Task: estimate the DD-r2SCAN result for the (As_Ga–B_Ga) defect complex in zinc blende GaAs (ground-state configuration in each charge state).
Answer: relaxation volume (charge 0) -11.7 Å³, slope of the formation energy with tensile biaxial strain in the (001) plane (charge 0, minimum over orientations) 11 meV/%, slope of the formation energy with tensile biaxial strain in the (001) plane (charge 0, maximum over orientations) 88 meV/%, slope of the formation energy with tensile strain under uniaxial stress along [110] (charge 0, minimum over orientations) -59 meV/% and slope of the formation energy with tensile strain under uniaxial stress along [110] (charge 0, maximum over orientations) 70 meV/%

Task: estimate the r2SCAN meta-GGA result for the (In_Ta–Vac_Ta) defect complex in rock salt TaC (Fm-3m) (minimum-energy geometry along the jump path) (remark: a rival form or path lies close; not checked against measurements).
Answer: relaxation volume 1.8 Å³

Task: estimate the DD-r2SCAN result for Ti on Hf's site next to Y on Hf's site in monoclinic HfO2 (P21/c) (in its lowest form at each charge) (remark: the pair may not be bound; not checked against measurements).
Answer: relaxation volume (charge -3, Fermi level at the valence band top) 14.6 Å³ and relaxation volume (charge -3, Fermi level at the conduction band bottom) 10.8 Å³

Task: estimate the DD-r2SCAN result for Ag on Zn's site next to In on Zn's site in wurtzite ZnO (P63mc) (in its lowest form at each charge) (remark: not checked against measurements).
Answer: relaxation volume (charge 0) 14.4 Å³, slope of the formation energy with tensile biaxial strain in the (001) plane (charge 0) -163 meV/%, slope of the formation energy with tensile strain under uniaxial stress along [100] (charge 0, minimum over orientations) -46 meV/% and slope of the formation energy with tensile strain under uniaxial stress along [100] (charge 0, maximum over orientations) -44 meV/%

Task: estimate the r2SCAN meta-GGA result for Ge on Al's site next to Si on Al's site in alpha-Al2O3 (R-3c) (in its lowest form at each charge) (remark: not checked against measurements).
Answer: relaxation volume (charge 0) 8.6 Å³, slope of the formation energy with tensile biaxial strain in the (001) plane (charge 0) -263 meV/% and slope of the formation energy with tensile strain under uniaxial stress along [100] (charge 0) -93 meV/%

Task: estimate the r2SCAN meta-GGA result for the (Ga_Hf–Y_Zr) defect complex in ZrHfO4 (Pc) (chemically ordered alloy, most stable configuration at every charge state) (remark: not checked against measurements).
Answer: relaxation volume (charge 0) 8.6 Å³, slope of the formation energy with tensile biaxial strain in the (001) plane (charge 0) -118 meV/% and slope of the formation energy with tensile strain under uniaxial stress along [100] (charge 0) 11 meV/%

Task: estimate the HSE06 hybrid DFT result for an Au_Ga center in zinc blende GaP (ground-state configuration in each charge state) (remark: not checked against measurements).
Answer: relaxation volume (charge -2, Fermi level at the valence band top) 3.4 Å³, relaxation volume (charge -2, Fermi level at the conduction band bottom) 9.8 Å³, slope of the formation energy with tensile biaxial strain in the (001) plane (charge -2, Fermi level at the valence band top) -21 meV/% and slope of the formation energy with tensile strain under uniaxial stress along [110] (charge -2, Fermi level at the valence band top) -10 meV/%

Task: estimate the r2SCAN meta-GGA result for a Pd_i center in alpha-quartz GeO2 (P3121) (minimum-energy geometry along the jump path) (remark: a rival form or path lies close; not checked against measurements).
Answer: relaxation volume (charge +2, Fermi level at the valence band top) 7.1 Å³ and relaxation volume (charge +2, Fermi level at the conduction band bottom) 20.4 Å³

Task: estimate the DFT (PBEsol) result for a Sn_i center in cubic CaF2 (minimum-energy geometry along the jump path) (remark: depends on the cell's size; a rival form or path lies close; not checked against measurements).
Answer: relaxation volume (charge +2, Fermi level at the valence band top) 30.2 Å³ and relaxation volume (charge +2, Fermi level at the conduction band bottom) 51.8 Å³

Q: What does HSE06 hybrid DFT give for the (P_Ge–Vac_Ge) defect complex in diamond-cubic Ge (Fd-3m) (ground-state configuration in each charge state)?
A: The relaxation volume (charge 0) is -20.7 Å³, the slope of the formation energy with tensile biaxial strain in the (001) plane (charge 0, minimum over orientations) is 88 meV/%, the slope of the formation energy with tensile biaxial strain in the (001) plane (charge 0, maximum over orientations) is 190 meV/%, the slope of the formation energy with tensile strain under uniaxial stress along [110] (charge 0, minimum over orientations) is 0 meV/% and the slope of the formation energy with tensile strain under uniaxial stress along [110] (charge 0, maximum over orientations) is 186 meV/%.

Q: What does r2SCAN meta-GGA give for the (Be_C–H_i) defect complex in cubic diamond (C) (ground-state configuration in each charge state)?
A: The relaxation volume (charge 0) is 6.3 Å³, the slope of the formation energy with tensile biaxial strain in the (001) plane (charge 0, minimum over orientations) is -330 meV/%, the slope of the formation energy with tensile biaxial strain in the (001) plane (charge 0, maximum over orientations) is -287 meV/%, the slope of the formation energy with tensile strain under uniaxial stress along [110] (charge 0, minimum over orientations) is -202 meV/% and the slope of the formation energy with tensile strain under uniaxial stress along [110] (charge 0, maximum over orientations) is -93 meV/%.

Task: estimate the RPBE result for a Hf_Co center in Co (Fm-3m) (remark: this method missed its lab check).
Answer: relaxation volume 9.4 Å³, slope of the formation energy with tensile biaxial strain in the (111) plane -161 meV/% and slope of the formation energy with tensile strain under uniaxial stress along [100] -30 meV/%

Task: estimate the r2SCAN meta-GGA result for the (N_i–Vac_Al) defect complex in ReAl6 (Cmcm) (vacancy on the 8g Al site, in a hole beside the vacant site).
Answer: relaxation volume (224-site supercell) 9.8 Å³, distance from the defect atom to the nearest Al atom 1.80 Å and distance from the N defect atom to the center of the vacant site 3.09 Å

Task: estimate the r2SCAN meta-GGA result for an Os_Sn center in tetragonal rutile SnO2 (ground-state configuration in each charge state) (remark: not checked against measurements).
Answer: relaxation volume (charge 0) -3.3 Å³

Task: estimate the r2SCAN meta-GGA result for a Zn_Al center in cubic AlAs (ground-state configuration in each charge state) (remark: not checked against measurements).
Answer: relaxation volume (charge -1, Fermi level at the valence band top) 0.0 Å³, relaxation volume (charge -1, Fermi level at the conduction band bottom) 3.2 Å³, slope of the formation energy with tensile biaxial strain in the (001) plane (charge -1, Fermi level at the valence band top) 0 meV/% and slope of the formation energy with tensile strain under uniaxial stress along [110] (charge -1, Fermi level at the valence band top) 0 meV/%

Q: What does HSE06 hybrid DFT give for the (F_C–Sc_Si) defect complex in 4H-SiC (ground-state configuration in each charge state) (remark: not checked against measurements)?
A: The relaxation volume (charge 0) is 12.5 Å³, the slope of the formation energy with tensile biaxial strain in the (001) plane (charge 0) is -106 meV/%, the slope of the formation energy with tensile strain under uniaxial stress along [100] (charge 0, minimum over orientations) is -77 meV/% and the slope of the formation energy with tensile strain under uniaxial stress along [100] (charge 0, maximum over orientations) is 28 meV/%.

Task: estimate the r2SCAN meta-GGA result for the (Hf_Si–O_i) defect complex in α-quartz SiO2 (ground-state configuration in each charge state) (remark: not checked against measurements).
Answer: relaxation volume (charge 0) 28.3 Å³, slope of the formation energy with tensile biaxial strain in the (001) plane (charge 0) -100 meV/%, slope of the formation energy with tensile strain under uniaxial stress along [100] (charge 0, minimum over orientations) -65 meV/% and slope of the formation energy with tensile strain under uniaxial stress along [100] (charge 0, maximum over orientations) -11 meV/%

Task: estimate the r2SCAN meta-GGA result for interstitial P in Mo3Si (Pm-3n) (another low site, P next to 1 Si and 5 Mo, 1.42 Å from the nearest ideal Si site) (remark: rough, from a coarse k-mesh).
Answer: relaxation volume 19.8 Å³

Q: What does HSE06 hybrid DFT give for Mg on In's site next to a vacancy of P in zinc-blende InP (F-43m) (in its lowest form at each charge)?
A: The relaxation volume (charge 0) is -12.1 Å³, the slope of the formation energy with tensile biaxial strain in the (001) plane (charge 0, minimum over orientations) is 30 meV/%, the slope of the formation energy with tensile biaxial strain in the (001) plane (charge 0, maximum over orientations) is 87 meV/%, the slope of the formation energy with tensile strain under uniaxial stress along [110] (charge 0, minimum over orientations) is 6 meV/% and the slope of the formation energy with tensile strain under uniaxial stress along [110] (charge 0, maximum over orientations) is 80 meV/%.

Task: estimate the r2SCAN meta-GGA result for bromine diffusing interstitially in NiSi (Pnma) (kick-out ground state (Br substituting for Si, the Si ejected), highest-energy transition state for diffusion along [010], 3 Ni and 3 Si neighbours of Br, both Ni and Si atoms pushed off their sites) (remark: rough, from a coarse k-mesh).
Answer: relaxation volume 29.0 Å³

Q: What does DD-r2SCAN give for the (P_Te–Vac_Zn) defect complex in ZnTe (F-43m) (ground-state configuration in each charge state) (remark: not checked against measurements)?
A: The relaxation volume (charge -1, Fermi level at the valence band top) is -12.4 Å³, the relaxation volume (charge -1, Fermi level at the conduction band bottom) is -29.3 Å³, the slope of the formation energy with tensile biaxial strain in the (001) plane (charge -1, Fermi level at the valence band top, minimum over orientations) is -4 meV/%, the slope of the formation energy with tensile biaxial strain in the (001) plane (charge -1, Fermi level at the valence band top, maximum over orientations) is 115 meV/%, the slope of the formation energy with tensile strain under uniaxial stress along [110] (charge -1, Fermi level at the valence band top, minimum over orientations) is -12 meV/% and the slope of the formation energy with tensile strain under uniaxial stress along [110] (charge -1, Fermi level at the valence band top, maximum over orientations) is 79 meV/%.

Q: What does HSE06 hybrid DFT give for the (Li_Ga–Zr_Ga) defect complex in beta-Ga2O3 (C2/m) (ground-state configuration in each charge state) (remark: not checked against measurements)?
A: The relaxation volume (charge -1, Fermi level at the valence band top) is 11.0 Å³, the relaxation volume (charge -1, Fermi level at the conduction band bottom) is 3.6 Å³, the slope of the formation energy with tensile biaxial strain in the (001) plane (charge -1, Fermi level at the valence band top) is -154 meV/% and the slope of the formation energy with tensile strain under uniaxial stress along [100] (charge -1, Fermi level at the valence band top) is -43 meV/%.

Task: estimate the r2SCAN meta-GGA result for Cl substituting for Lu in an off-center position in LuSi (Cmcm) (remark: another form may be the real one).
Answer: relaxation volume (192-site supercell) 9.8 Å³, distance from the defect atom to the nearest Lu atom 2.65 Å and displacement of the Cl defect atom from the center of its site 1.30 Å

Task: estimate the r2SCAN meta-GGA result for phosphorus diffusing interstitially in TaSi2 (P6222) (kick-out of Si by P, highest saddle for diffusion along [001], P coordinated by 4 Si and 5 Ta, host Si atoms displaced from their lattice sites) (remark: rough, from a coarse k-mesh).
Answer: relaxation volume 15.7 Å³

Task: estimate the r2SCAN meta-GGA result for B on Al's site next to Be on Al's site in wurtzite AlN (P63mc) (in its lowest form at each charge) (remark: not checked against measurements).
Answer: relaxation volume (charge -1, Fermi level at the valence band top) -13.7 Å³, relaxation volume (charge -1, Fermi level at the conduction band bottom) -20.5 Å³, slope of the formation energy with tensile biaxial strain in the (001) plane (charge -1, Fermi level at the valence band top) 166 meV/%, slope of the formation energy with tensile strain under uniaxial stress along [100] (charge -1, Fermi level at the valence band top, minimum over orientations) 51 meV/% and slope of the formation energy with tensile strain under uniaxial stress along [100] (charge -1, Fermi level at the valence band top, maximum over orientations) 69 meV/%

Task: estimate the r2SCAN meta-GGA result for interstitial Pt in cubic BAs (F-43m) (in the lowest form on its migration path) (remark: not checked against measurements).
Answer: relaxation volume (charge 0) 24.2 Å³

Task: estimate the r2SCAN meta-GGA result for one He atom captured by the Ni monovacancy in Ni2Si (Pnma) (symmetry-distinct Ni site of lowest energy, 5 He–Si and 8 He–Ni contacts) (remark: rough, from a coarse k-mesh).
Answer: relaxation volume 1.2 Å³

Q: What does DFT (PBEsol) give for a Be_Zr center in B1 ZrN (remark: not checked against measurements)?
A: The relaxation volume is -3.9 Å³, the slope of the formation energy with tensile biaxial strain in the (001) plane is 106 meV/% and the slope of the formation energy with tensile strain under uniaxial stress along [100] is 45 meV/%.

Q: What does DD-r2SCAN give for the (Y_La–Y_La) defect complex in hexagonal La2O3 (ground-state configuration in each charge state) (remark: not checked against measurements)?
A: The relaxation volume (charge -1, Fermi level at the valence band top) is -11.8 Å³ and the relaxation volume (charge -1, Fermi level at the conduction band bottom) is -12.3 Å³.

Q: What does DD-r2SCAN give for the (Mg_Al–N_O) defect complex in rhombohedral perovskite AlLaO3 (ground-state configuration in each charge state) (remark: rough, as the host's stress is far from linear; not checked against measurements)?
A: The relaxation volume (charge +2, Fermi level at the valence band top) is 17.5 Å³, the relaxation volume (charge +2, Fermi level at the conduction band bottom) is 14.9 Å³, the slope of the formation energy with tensile biaxial strain in the (001) plane (charge +2, Fermi level at the valence band top) is -441 meV/%, the slope of the formation energy with tensile strain under uniaxial stress along [100] (charge +2, Fermi level at the valence band top, minimum over orientations) is -154 meV/% and the slope of the formation energy with tensile strain under uniaxial stress along [100] (charge +2, Fermi level at the valence band top, maximum over orientations) is -45 meV/%.

Q: What does r2SCAN meta-GGA give for B trapped at a vacancy of C in VC (Fm-3m) (B next to 6 V) (remark: run without spin, though r2SCAN would give the crystal moments; rough, from a coarse k-mesh)?
A: The relaxation volume is 1.4 Å³.

Task: estimate the HSE06 hybrid DFT result for the (Al_Si–P_Si) defect complex in ZrSiO4 (I41/amd) (ground-state configuration in each charge state) (remark: not checked against measurements).
Answer: relaxation volume (charge +1, Fermi level at the valence band top) 3.6 Å³ and relaxation volume (charge +1, Fermi level at the conduction band bottom) 8.0 Å³